Crystal; Symmetry; Case; Functional; Hole mass (harmonic mean over directions) [m_e]; Energy relative to the unstrained cell [meV/atom]; Uniaxial stress, positive in tension [GPa]
Ba3MgNb2O9; P-3m1; -3.6% uniaxial strain along [0001], other dimensions held; PBEsol; 1.243; 16.60; -11.06